Simulation summary

Crystal  Space group  Functional  Remark  Energy of mixing from AlRhPdZn and AlRhNiZn in the F-43m structure [meV/atom]
Al3Rh3NiPd2Zn3  Imm2  MACE-MPA-0 (machine-learned potential)  doubtful: the cell and its end members may not have kept one structure  -0.431